With DFT (r2SCAN), we obtain for IrO2F (Cc) a shear modulus of 62.3 GPa, a Young's modulus of 148 GPa, a Poisson ratio of 0.19, a density of 8.79 g/cm³, a hydrostatic bulk modulus of 74.4 GPa and a universal anisotropy index of 5.0.
With r2SCAN+U, we obtain for NH4VP2O7 (P21/c) a shear modulus of 40.9 GPa, a Young's modulus of 99.5 GPa, a Poisson ratio of 0.22, a density of 2.68 g/cm³, a hydrostatic bulk modulus of 55.2 GPa and a universal anisotropy index of 0.83.
With DFT (r2SCAN), we obtain for Y4Cu6MnS10 (P-1) a shear modulus of 40.0 GPa, a Young's modulus of 104 GPa, a Poisson ratio of 0.31, a density of 4.93 g/cm³, a hydrostatic bulk modulus of 88.6 GPa and a universal anisotropy index of 0.24.
With DFT (r2SCAN), we obtain for Ti3Ga2Sn (No. 65) a shear modulus of 68.4 GPa, a Young's modulus of 170 GPa, a Poisson ratio of 0.25, a density of 6.65 g/cm³, a hydrostatic bulk modulus of 111 GPa and a universal anisotropy index of 0.75.
With DFT (r2SCAN), we obtain for Cs2PdF6 (No. 225) a shear modulus of 7.3 GPa, a Young's modulus of 19.2 GPa, a Poisson ratio of 0.32, a density of 4.41 g/cm³, a hydrostatic bulk modulus of 17.5 GPa and a universal anisotropy index of 0.01.
With DFT (r2SCAN), we obtain for La3PdSi3 (No. 12) a shear modulus of 39.4 GPa, a Young's modulus of 100 GPa, a Poisson ratio of 0.28, a density of 5.89 g/cm³, a hydrostatic bulk modulus of 73.7 GPa and a universal anisotropy index of 0.19.
With DFT (r2SCAN), we obtain for Zr2NiGeSi (No. 12) a shear modulus of 87.9 GPa, a Young's modulus of 222 GPa, a Poisson ratio of 0.26, a density of 6.90 g/cm³, a hydrostatic bulk modulus of 157 GPa and a universal anisotropy index of 0.36.
With DFT (r2SCAN), we obtain for Y3NiIr (C2/m) a shear modulus of 21.4 GPa, a Young's modulus of 58.5 GPa, a Poisson ratio of 0.37, a density of 7.44 g/cm³, a hydrostatic bulk modulus of 73.2 GPa and a universal anisotropy index of 1.2.
Calculations on Sc3SiN (No. 127) with DFT (r2SCAN) yield a shear modulus of 77.4 GPa, a Young's modulus of 192 GPa, a Poisson ratio of 0.24, a density of 3.60 g/cm³, a hydrostatic bulk modulus of 123 GPa and a universal anisotropy index of 0.02.
Calculations on Y3Ga4Si2 (No. 12) with DFT (r2SCAN) yield a shear modulus of 65.3 GPa, a Young's modulus of 158 GPa, a Poisson ratio of 0.21, a density of 5.56 g/cm³, a hydrostatic bulk modulus of 86.8 GPa and a universal anisotropy index of 0.19.
Calculations on La4Pt3Cu (No. 25) with DFT (r2SCAN) yield a shear modulus of 17.5 GPa, a Young's modulus of 48.9 GPa, a Poisson ratio of 0.39, a density of 9.87 g/cm³, a hydrostatic bulk modulus of 77.1 GPa and a universal anisotropy index of 0.93.
With DFT (r2SCAN), we obtain for Ti5Ru6Sb (No. 71) a shear modulus of 124 GPa, a Young's modulus of 315 GPa, a Poisson ratio of 0.27, a density of 9.11 g/cm³, a hydrostatic bulk modulus of 230 GPa and a universal anisotropy index of 0.09.
Calculations on Cr2IrAl2B2 (Cmmm) with DFT (r2SCAN) yield a shear modulus of 176 GPa, a Young's modulus of 425 GPa, a Poisson ratio of 0.21, a density of 8.42 g/cm³, a hydrostatic bulk modulus of 245 GPa and a universal anisotropy index of 0.03.
With DFT (r2SCAN), we obtain for Zn2(TeO3)F2 (No. 62) a shear modulus of 41.2 GPa, a Young's modulus of 106 GPa, a Poisson ratio of 0.29, a density of 5.76 g/cm³, a hydrostatic bulk modulus of 81.2 GPa and a universal anisotropy index of 0.14.
With DFT (r2SCAN), we obtain for Nb5Ga (No. 65) a shear modulus of 54.1 GPa, a Young's modulus of 147 GPa, a Poisson ratio of 0.36, a density of 8.46 g/cm³, a hydrostatic bulk modulus of 171 GPa and a universal anisotropy index of 0.28.
Calculations on Mg4Pd2CuAu (No. 166) with DFT (r2SCAN) yield a shear modulus of 33.6 GPa, a Young's modulus of 90.2 GPa, a Poisson ratio of 0.34, a density of 7.38 g/cm³, a hydrostatic bulk modulus of 94.1 GPa and a universal anisotropy index of 3.4.